{"formula": "trigonal C1 Mo2 N2 Ti1", "sg": "P3m1", "xc": "PBEsol", "magnetic moment [μB per atom]": 0.04}
{"formula": "L10 PtMn", "case": "+1.6% uniaxial strain along [001]", "xc": "MVS", "magnetic moment [μB per atom]": 0.00}
{"formula": "cubic Mo3 O8 W1", "sg": "Pm-3m", "xc": "PBEsol", "remark": "doubtful: the cells may be in different spin or electronic states, so their differences needn't come from the stated change", "magnetic moment [μB per atom]": 0.34}
{"formula": "cubic La1 Ni1 Sb1", "sg": "F-43m", "case": "on the lattice of LuNiSb", "xc": "WC", "magnetic moment [μB per atom]": 0.00}
{"formula": "tetragonal Ag1 Er2 Pd1", "sg": "P4/mmm", "xc": "PBEsol", "magnetic moment [μB per atom]": 1.24}
{"formula": "tetragonal Co1 Ni1 Rh2", "sg": "I-4m2", "xc": "r2SCAN", "magnetic moment [μB per atom]": 1.22}
{"formula": "ErPtBi", "sg": "F-43m", "case": "+2% biaxial strain in the (001) plane, other dimensions held", "xc": "WC", "remark": "doubtful: the run may have ended in a false, metastable or unconverged electronic or spin state", "magnetic moment [μB per atom]": 0.88}
{"formula": "tetragonal Ga1 Ni2 Pd1", "sg": "P4/mmm", "case": "-0.8% biaxial strain in the (110) plane", "xc": "PBEsol", "magnetic moment [μB per atom]": 0.18}